r2SCAN ΔSCF on HSE06 geometries run on SiO2/Si0.75Ge0.25(110) stack with the Si0.75Ge0.25 coherently strained to silicon, Ge atom (bonded to 3 Si at 2.48 to 2.64 Å and 1 Ge at 2.64 Å; 1.7 Å from the defect's centre; 6.0 Å into the Si0.75Ge0.25 from the interface) at a Si vacancy (charge -2; 4.5 Å into the Si0.75Ge0.25 from the interface) in a stack (remark: atoms' shifts narrowly missed their lab check; one small model of the interface) finished: ΔBE(Ge 2p) vs. the interior average of defect-free Si0.75Ge0.25 = -0.54 eV